DFT results

Crystal, Space group, System, Method, Mean atomic volume [Å3/atom]
B2Cl3I3, "P-6, no. 174", external pressure of 0.5 GPa, PET-OMAD-S+D3(BJ) (machine-learned potential), 29.2
Cs2Cu2ZrTe4, C222, -1.5% biaxial strain in the (001) plane, GGA-PBEsol, 31.5